Computed values

## sapphire (Al2O3), Zr-Zr pair (Zr_Al–Zr_Al), charge +1, spin 1/2, about D3 symmetry, nucleus: O with 4 Al at 1.81 to 1.98 Å, 4.49 Å from the atom with the most spin, mean of 6 alike
PBEsol on HSE06 geometries results
Fermi contact hyperfine coupling a_iso of ¹⁷O: -1.02 MHz
anisotropic ¹⁷O hyperfine coupling constant b (A∥ = a + 2b): -0.26 MHz
quadrupolar coupling constant χ of oxygen-17: 2.40 MHz
integrated spin magnetization in the atom's Voronoi volume: 0.001 electrons

## cubic Y2O3 (space group Ia-3), vacancy of O next to a vacancy of Y, charge 0, spin 1/2, on the Y site with 6 O at a mean 2.28 Å, about C1 symmetry, nucleus: O with 3 Y at 2.12 to 2.22 Å, 3.28 Å from the atom with the most spin
HSE results
remark: this charge is never the stable one
Fermi contact hyperfine coupling a_iso of ¹⁷O: -2.75 MHz
anisotropic ¹⁷O hyperfine coupling constant b (A∥ = a + 2b): -3.46 MHz
integrated spin magnetization in the atom's Voronoi volume: 0.020 electrons
net p-electron spin within the atom's projector augmented-wave sphere: 0.018 electrons

## quartz-type GeO2, vacancy-Y pair (V_O–Y_Ge), charge 0, spin 1/2, about C1 symmetry, nucleus: O with 2 Ge at 1.76 to 1.78 Å, 2.57 Å from the atom with the most spin
PBEsol on HSE06 geometries results
remark: this charge is never the stable one
Fermi contact hyperfine coupling a_iso of ¹⁷O: -99.7 MHz
anisotropic ¹⁷O hyperfine coupling constant b (A∥ = a + 2b): -10.2 MHz
quadrupolar coupling constant χ of oxygen-17: -6.55 MHz
integrated spin magnetization in the atom's Voronoi volume: 0.088 electrons

## baddeleyite (ZrO2), S incorporated on the O sublattice, charge +3, spin 1/2, on the O site with 3 Zr at a mean 2.09 Å, about C1 symmetry, nucleus: O with 3 Zr at 2.06 to 2.17 Å, 2.54 Å from the atom with the most spin
HSE results
remark: this charge is never the stable one
Fermi contact hyperfine coupling a_iso of ¹⁷O: -17.7 MHz
anisotropic ¹⁷O hyperfine coupling constant b (A∥ = a + 2b): -14.7 MHz
quadrupolar coupling constant χ of oxygen-17: -1.07 MHz
asymmetry parameter of the electric-field-gradient (EFG) tensor: 0.88
integrated spin magnetization in the atom's Voronoi volume: 0.088 electrons
integrated s spin density inside the atomic PAW sphere: 0.003 electrons